Formula	Case	Functional	Remark	O 1s core-level shift (CLS) from the mean O binding energy in the pristine film [eV]
a-In-Ga-O (cation ratio In:Ga = 1:5)	O atom (neighbours Ga at 1.83 Å (which has 4 O), Ga at 1.95 Å (5 O), In at 2.07 Å (4 O); 2.74 Å from the defect) at an O vacancy (charge +2; the missing O was bonded to 1 In and 2 Ga; nearest metals Ga at 2.2 Å, Ga at 2.4 Å, Ga at 2.8 Å, Ga at 2.8 Å and In at 2.9 Å)	LAK ΔSCF on r²SCAN geometries	not checked against measurements; a learned potential made the glass; without the cell's charged background, about 0.2 eV higher per unit of positive charge	0.45